Computed values

Compound	Case	Method	Remark	Result
interfacial N dangling bond backed by three Ga, with F added, in Si$_3$N$_4$ on the polar faces of Al$_{0.25}$Ga$_{0.75}$N	1.0 Å into the Al0.25Ga0.75N from interface 2, the N face, (000-1), of Al0.25Ga0.75N against Si3N4	r²SCAN	one site in one model; a lower structure may be missing; the passivant doesn't stay bonded at the defect; the defect moves or rebonds away from this site; a nearby site is lower; a lower state of another sort isn't counted; its depth differs with its charge; the same calculation in HSE06 missed its lab check	thermodynamic charge-state transition energy (0/-1) from the valence band top of Al$_{0.25}$Ga$_{0.75}$N 0.47 eV
reaction 2 Ni(EtCp)2(g) + 9/2 [AlH(CH3)2]2(g) → Ni2Al3(s) + 6 Al(CH3)3(g) + 4 cyclo[C(CHCH3)CHCHCHCH](g) + 13/2 H2(g)	-	optB88-vdW//rev-vdW-DF2	this method missed its lab check, putting depositions too far uphill	electronic energy of reaction 3.02 eV; Gibbs reaction energy at 200 °C, all gases at 1 bar each -4.64 eV; Gibbs reaction energy at 300 °C, all gases at 1 bar each -6.03 eV; Gibbs reaction energy at 400 °C, all gases at 1 bar each -7.43 eV